Computed values

a Ge dangling bond (backed by three Ge) near the interface of SiO2 on Ge(001), 1.1 Å into the Ge from interface 2, total charge +1, reaction: Ge-H + H on an anion → bare Ge + H2 / DFT-r2SCAN (remark: one path at one site in one model; r2SCAN's zero-point terms may not suit the hybrids; not checked against measurements) / transition-state energy ETS referenced to an isolated neutral DB, H2(g) and a hole at the germanium valence band edge: 0.70 eV